DFT results

Within hybrid DFT (HSE06), substitutional P on the S site in freestanding 2H-WS2 monolayer (remark: depends on the cell's size; the carrier is lower when delocalised; such values missed their lab check) is found to have a trap level Et − Ev (+1/0) of -0.29 eV, a trap depth Ec − Et (+1/0) of 2.65 eV and an ε(+1/0) vs. vacuum of -6.40 eV.

Co on Hf's site in monoclinic HfO2 (P21/c) (net spin 4 μB at charge -1 and 3 μB at charge -2) was studied in DFT (r2SCAN) (remark: this method missed its lab check), where its trap level Et − Ev (-1/-2) equals 1.79 eV and its trap depth Ec − Et (-1/-2) equals 2.79 eV.

Within DD-RSH-CAM, Cr on Zr's site in ZrO2 (Pca21) (remark: less sure for a partly filled d or f shell; this method missed its lab check) is found to have a trap level Et − Ev (-1/-2) of 4.67 eV and a trap depth Ec − Et (-1/-2) of 1.80 eV.

substitutional H on the Se site in freestanding 1T-SnSe2 monolayer was studied in hybrid DFT (HSE06) (remark: a shallow level, mostly set by the cell's size; depends on the cell's size; such values missed their lab check), where its trap level Et − Ev (+1/0) equals 1.18 eV, its trap depth Ec − Et (+1/0) equals 0.34 eV and its ε(+1/0) vs. vacuum equals -5.40 eV.

A Ni_Mo center in 2H-moly disulfide (P63/mmc) was studied in G0W0@r²SCAN + r²SCAN+rVV10 relaxation energies (remark: less sure for a partly filled d or f shell; a charge may not be stable; a doubtful quasiparticle; not converged with the cell's size; not checked against measurements), where its trap level Et − Ev (+1/0) equals -0.02 eV.

Within r²SCAN with HSE06 band edges, As on Ca's site in CaF2 (Fm-3m) (remark: the host's gap may be too narrow) is found to have a trap level Et − Ev (+1/0) of 5.81 eV, a trap depth Ec − Et (+1/0) of 3.63 eV, a trap level Et − Ev (0/-1) of 6.30 eV and a trap depth Ec − Et (0/-1) of 3.14 eV.

Within G0W0@r²SCAN + r²SCAN relaxation energies, W on Al's site in ScAl7N8 (Cm) (an ordered alloy, on the 2a site with 4 N neighbours at a mean 1.91 Å) (remark: spin-orbit coupling matters here, and is left out; less sure for a partly filled d or f shell; an unsure finite-size correction; the host's gap may be too narrow; not converged with the cell's size; not checked against measurements) is found to have a trap level Et − Ev (+3/+2) of 1.89 eV.

Pd on C's site in 4H-SiC (P63mc) (on the 2b site with 4 Si neighbours at a mean 1.88 Å) was studied in hybrid DFT (HSE06) (remark: less sure for a partly filled d or f shell; the host's gap may be too narrow), where its trap level Et − Ev (+2/+1) equals 1.66 eV, its trap depth Ec − Et (+2/+1) equals 1.47 eV, its trap level Et − Ev (+1/0) equals 2.13 eV and its trap depth Ec − Et (+1/0) equals 1.01 eV.

A Ba_Al center in wurtzite aluminium nitride was studied in DD-RSH-CAM (remark: this method missed its lab check), where its trap level Et − Ev (+2/+1) equals 1.17 eV, its trap depth Ec − Et (+2/+1) equals 5.23 eV, its trap level Et − Ev (+1/0) equals 1.58 eV, its trap depth Ec − Et (+1/0) equals 4.82 eV, its trap level Et − Ev (0/-1) equals 2.22 eV and its trap depth Ec − Et (0/-1) equals 4.17 eV.

A Ge_N center in β-trisilicon tetranitride (P63/m) (on the N site with 3 Si neighbours at a mean 1.74 Å, net spin 0 μB at charge +3 and 1 μB at charge +2, in a metastable form at charge +2) was studied in hybrid DFT (HSE06) (remark: it has rearranged away from the named sites; one charge is never the lowest (negative U)), where its trap level Et − Ev (+3/+2) equals 1.09 eV and its trap depth Ec − Et (+3/+2) equals 4.67 eV.

Within DFT (r2SCAN), a N_O center in indium gallium zinc oxide (P2/m) (with its cations ordered, on the O site with 2 Ga + 2 Zn neighbours at a mean 2.03 Å, net spin 1 μB at charge 0 and 0 μB at charge -1) (remark: this method missed its lab check) is found to have a trap level Et − Ev (0/-1) of 1.29 eV and a trap depth Ec − Et (0/-1) of 0.50 eV.

Within rev-vdW-DF2, Bi adatom on freestanding monolayer 1T-SnS2 (remark: its spin or shape changed in this method; such values missed their lab check) is found to have a trap level Et − Ev (+2/+1) of -0.08 eV, a trap depth Ec − Et (+2/+1) of 1.56 eV and an ε(+2/+1) vs. vacuum of -7.02 eV.

Within r²SCAN with HSE06 band edges, a Ce_Mg center in B1 magnesium monoxide (remark: less sure for a partly filled d or f shell; an unsure finite-size correction; the host's gap may be too narrow; not checked against measurements) is found to have a trap level Et − Ev (+2/+1) of 3.29 eV and a trap depth Ec − Et (+2/+1) of 3.24 eV.

Ga_Si–Mn_i in diamond cubic elemental silicon (Fd-3m) (in its lowest form at each charge) was studied in hybrid DFT (HSE06), where its trap level Et − Ev (+1/0) equals 0.88 eV, its pressure coefficient of the (+1/0) transition level relative to the valence band maximum equals -21 meV/GPa and its linear pressure coefficient of E_CBM − ε(+1/0) equals 3 meV/GPa.

Within DFT (r2SCAN), a Cu_Ga center in ZB gallium monoarsenide (in its lowest form at each charge) is found to have a trap level Et − Ev (-1/-2) of 0.42 eV, a pressure coefficient of the (-1/-2) transition level relative to the valence band maximum of 7 meV/GPa and a linear pressure coefficient of E_CBM − ε(-1/-2) of 104 meV/GPa. Measurements on GaAs (F-43m) find a defect level above the valence band of 0.156 eV (for Cu, acceptor, Cu on Ga site, charge transition -/2- tentatively assigned).

Within hybrid DFT (HSE06), a free-standing 2H-WSe2 monolayer with one W atom replaced by vanadium and one H atom adsorbed beside it (remark: the same atoms are lower as another defect; such values missed their lab check) is found to have a trap level Et − Ev (0/-1) of 1.37 eV, a trap depth Ec − Et (0/-1) of 0.71 eV and an ε(0/-1) vs. vacuum of -4.11 eV.

Within hybrid DFT (HSE06), a Cu_Hf center in ordered Hf0.5Zr0.5O2 (Pc) (net spin 2 μB at charge -1 and 1 μB at charge -2) is found to have a trap level Et − Ev (-1/-2) of 1.41 eV and a trap depth Ec − Et (-1/-2) of 4.20 eV.

A P_i center in wurtzite gallium mononitride (P63mc) was studied in DD-RSH-CAM (remark: a lower state may be missing; the guest may have taken a host atom's site; an unsure finite-size correction; this method missed its lab check), where its trap level Et − Ev (+5/+3) equals 1.51 eV and its trap depth Ec − Et (+5/+3) equals 2.12 eV.

Within hybrid DFT (HSE06), interstitial N in alpha-Ga2O3 (R-3c) (remark: a lower state may be missing; the host's gap may be too narrow; this method missed its lab check) is found to have a trap level Et − Ev (+3/0) of 2.39 eV, a trap depth Ec − Et (+3/0) of 2.25 eV, a trap level Et − Ev (0/-1) of 3.23 eV and a trap depth Ec − Et (0/-1) of 1.41 eV.

interstitial Mo in a-SiN:H with 20 at.% H (mean over cells' lowest sites) was studied in HSE06 on r²SCAN geometries (remark: not checked against measurements; the glass is a bond-switching model), where its trap level Et − Ev (+2/+1) equals 1.42 eV and its trap level Et − Ev (+1/0) equals 2.82 eV.

Within hybrid DFT (HSE06), Mn on Zn's site in wurtzite ZnO (P63mc) (remark: less sure for a partly filled d or f shell; a charge may not be stable; the host's gap may be too narrow; this method missed its lab check) is found to have a trap level Et − Ev (+2/+1) of 0.19 eV and a trap depth Ec − Et (+2/+1) of 2.35 eV.

substitutional Ta on the Zr site in freestanding 1T-ZrS2 monolayer was studied in r²SCAN+rVV10 + spin-orbit coupling (remark: such values missed their lab check), where its trap level Et − Ev (+1/0) equals 1.16 eV, its trap depth Ec − Et (+1/0) equals 0.33 eV, its ε(+1/0) vs. vacuum equals -5.60 eV, its trap level Et − Ev (0/-1) equals 1.59 eV, its trap depth Ec − Et (0/-1) equals -0.10 eV and its ε(0/-1) vs. vacuum equals -5.16 eV.

Within dielectric-dependent range-separated hybrid r²SCAN, an extra Mo atom at an interstitial site inside free-standing Janus monolayer MoSSe in the 2H phase (remark: the same atoms are lower as another defect; such values missed their lab check) is found to have a trap level Et − Ev (0/-1) of 2.24 eV, a trap depth Ec − Et (0/-1) of 0.35 eV, an ε(0/-1) vs. vacuum of -4.09 eV, a trap level Et − Ev (-1/-2) of 2.68 eV, a trap depth Ec − Et (-1/-2) of -0.09 eV and an ε(-1/-2) vs. vacuum of -3.65 eV.

Within DFT (r2SCAN), a Zn_Si center in α-quartz silicon(IV) oxide (P3221) (net spin 1 μB at charge +1 and 0 μB at charge 0, in a metastable form at charge +1) (remark: it has rearranged away from the named sites; the same atoms are lower as another defect; the spin is unsure; this method missed its lab check) is found to have a trap level Et − Ev (+1/0) of 0.24 eV and a trap depth Ec − Et (+1/0) of 6.37 eV.